Computed values

* zircon-type hafnium(IV) silicate, iron atom occupying a hafnium lattice site, charge -1, spin 5/2, about D2d symmetry, nucleus: Fe with 8 O at 2.07 to 2.32 Å, part of the defect and with the most spin: r2SCAN on HSE06 geometries site spin magnetisation (Voronoi-cell integration) 4.255 electrons
* 4H-carborundum (P6$_{3}$mc, no. 186), gallium atom occupying a silicon lattice site paired with a gallium atom occupying a silicon lattice site, 4H polytype, charge -1, spin 1/2, on the hexagonal site of Si and the hexagonal site of Si, about Cs symmetry, nucleus: Si with 4 C at 1.85 to 1.90 Å, 3.56 Å from the atom with the most spin, mean of 2 alike: DD-PBE0 on HSE06 geometries site spin magnetisation (Voronoi-cell integration) -0.001 electrons